## B2 TiRu, -1.5% uniaxial strain along [111], other dimensions held
TPSS results
reflectance at 589 nm: 60.50 %
refractive index at 589 nm: 5.633
k (589 nm): 3.612
refractive index at 193 nm: 0.847
k (193 nm): 2.825

## HfTi2C [Cmmm]
DFT-r2SCAN results
reflectance at 589 nm: 52.46 %
refractive index at 589 nm: 2.607
k (589 nm): 2.987
refractive index at 193 nm: 1.553
k (193 nm): 2.207

## Sr2ZnAsPO8 [R3m]
HSE06+BSE results
reflectance at 589 nm: 9.461 %
refractive index at 589 nm: 1.888

## Cu6Sn2BiSb [P-6m2]
OFR2 results
reflectance at 589 nm: 72.82 %
refractive index at 589 nm: 1.957
refractive index at 193 nm: 0.861
k (193 nm): 2.085

## PdIn [Pm-3m], +2.4% biaxial strain in the (110) plane
GAM results
reflectance at 589 nm: 51.58 %
refractive index at 589 nm: 2.049
k (589 nm): 2.762
refractive index at 193 nm: 1.158
k (193 nm): 2.041

## WMoPd4 [P4/mmm], +3% shear strain between [001] and [110]
DFT-PBEsol results
reflectance at 589 nm: 57.55 %
refractive index at 589 nm: 2.584
k (589 nm): 3.392
refractive index at 193 nm: 0.990
k (193 nm): 2.270

## Hf2IrRhCo2Ga2 [P-4m2]
DFT-PBEsol results
reflectance at 589 nm: 45.70 %
k (589 nm): 2.307
refractive index at 193 nm: 1.572

## Pd6Cu2B [Fm-3m], +2% biaxial strain in the (001) plane
DFT-r2SCAN results
reflectance at 589 nm: 62.74 %
refractive index at 589 nm: 2.155
k (589 nm): 3.631
refractive index at 193 nm: 1.443
k (193 nm): 1.472

## Y2Zn17 [R-3m], +2.4% biaxial strain in the (0001) plane
revTPSS results
reflectance at 589 nm: 68.52 %
refractive index at 589 nm: 3.909
refractive index at 193 nm: 0.379
k (193 nm): 2.028

## trigonal Se [P3121], +4.5% shear strain between [11-20] and [0001]
mBJ results
reflectance at 589 nm: 28.48 %
refractive index at 589 nm: 3.257
k (589 nm): 0.306
refractive index at 193 nm: 1.881
k (193 nm): 0.908
lab value: unstrained Se (P3121): refractive index = 2.5 (in the basal plane, 300 K)

## NbW4Mo5 [P4/mmm]
DFT-r2SCAN results
remark: doubtful: two programs disagree under PBEsol
reflectance at 589 nm: 55.49 %
refractive index at 589 nm: 3.638
k (589 nm): 3.344
k (193 nm): 3.369

## Sc2Ti3N4 [P-3m1], on the lattice of Sc2Zr3N4
DFT-PBEsol results
reflectance at 589 nm: 33.10 %
refractive index at 589 nm: 2.531
k (589 nm): 1.633
refractive index at 193 nm: 1.949
k (193 nm): 2.201

## Cu2ZnGeSe4 [Pmn2_1]
DFT-PBEsol results
reflectance at 589 nm: 31.14 %
refractive index at 589 nm: 3.284
k (589 nm): 0.852
refractive index at 193 nm: 1.861
k (193 nm): 2.141

## In2Al2SbAs3 [Cmmm]
DFT-r2SCAN results
reflectance at 589 nm: 51.41 %
refractive index at 589 nm: 4.909
refractive index at 193 nm: 1.094
k (193 nm): 2.266

## PdTe5 [C2/m], +2% biaxial strain in the (001) plane
DFT-PBEsol results
remark: doubtful: it relaxed to a cell whose proportions differ from the given one's by over 8%
reflectance at 589 nm: 79.33 %
refractive index at 589 nm: 1.898
k (589 nm): 5.323
refractive index at 193 nm: 1.586
k (193 nm): 1.596

## Cs2PtF5 [P4/mmm]
DFT-PBEsol results
remark: doubtful: the k-mesh, or the interpolation on it, may be too coarse
reflectance at 589 nm: 1.910 %
refractive index at 589 nm: 0.766
k (589 nm): 0.071

## Ag4IrPtNi2Al8 [Fmm2]
DFT-r2SCAN results
reflectance at 589 nm: 54.49 %
refractive index at 589 nm: 2.918
k (589 nm): 3.209
refractive index at 193 nm: 1.385
k (193 nm): 1.832

## Ni5TlAs [P4/mmm], on the lattice of Ni5AlAs
DFT-PBEsol results
reflectance at 589 nm: 62.53 %
refractive index at 589 nm: 2.238
k (589 nm): 3.661
refractive index at 193 nm: 1.961
k (193 nm): 1.623

## SrPdNiBiSb [P4/nmm]
SG4 results
reflectance at 589 nm: 39.03 %
refractive index at 589 nm: 1.820
k (589 nm): 1.997
refractive index at 193 nm: 1.378
k (193 nm): 1.962

## Cd4Ga6O12S [I-43m]
DFT-r2SCAN results
reflectance at 589 nm: 10.55 %
refractive index at 589 nm: 1.962
k (589 nm): 0.000
refractive index at 193 nm: 1.694
k (193 nm): 0.568

## ZrNbGe2 [P-6m2], at 5 GPa
WC results
reflectance at 589 nm: 45.22 %
refractive index at 589 nm: 3.364
k (589 nm): 2.349
refractive index at 193 nm: 2.230
k (193 nm): 2.205

## AgInOS [P2_1/c], on the lattice of AgGaOS
GW (G0W0 from r2SCAN) results
reflectance at 589 nm: 22.93 %
refractive index at 589 nm: 2.816
k (589 nm): 0.230
refractive index at 193 nm: 2.111
k (193 nm): 1.643

## HfGeO4 [Cmmm], -2.4% biaxial strain in the (100) plane
HSE06+BSE results
reflectance at 589 nm: 12.43 %
refractive index at 589 nm: 2.089

## C49 ZrSi2
DFT-r2SCAN results
reflectance at 589 nm: 52.07 %
refractive index at 589 nm: 4.276
k (589 nm): 2.801
refractive index at 193 nm: 1.688
k (193 nm): 2.982
lab value: refractive index = 3.544